First-principles data

In2CuAsTe2 in I-4m2 / Boltzmann equation in r2SCAN+rVV10 / coherence fraction κC/(κP + κC) at 300 K from r2SCAN BTE calculations 0.90 % / ratio of largest to smallest principal lattice thermal conductivity at 300 K from the phonon Boltzmann equation at the r²SCAN level 1.50 / smallest eigenvalue of the κL tensor at 300 K (r2SCAN-BTE) 6.48 W/mK / average frequency-normalised phonon linewidth at 300 K (Boltzmann transport, r2SCAN) 1.36 % / average κ_lat (r2SCAN+vdW, 300 K) 8.65 W/mK
rubidium cadmium phosphide (RbCd4P3) in P4/mmm / r2SCAN+rVV10 / density 5.24 g/cm^3 / energy above the lowest-energy combination of other phases 24 meV atom⁻¹ / cohesive energy of the solid 2.36 eV/atom
calcium hafnium oxide (Ca2Hf7O16) in R-3, gap: HSE06, wavelength: 589, thickness: 500 / r2SCAN with independent particles and HSE06's gap, where absorption reaches 1 per μm (remark: by direct transitions alone, 0.23 eV above the indirect gap) / photon energy at which the absorption coefficient reaches 1 μm⁻¹ 6.24 eV
orthorhombic perovskite ScYO3 / r2SCAN+rVV10 / max. AOFM for longitudinal acoustic waves 0.24 10⁻¹⁵ s³/kg / highest value of the Brillouin figure n⁷p²/(ρv) 31.0 10⁻⁹ m² s/kg / pressure dependence of the mean index of refraction d⟨n⟩/dP 0.48 10⁻³ per GPa / maximum stress-optic coefficient 3.79 per TPa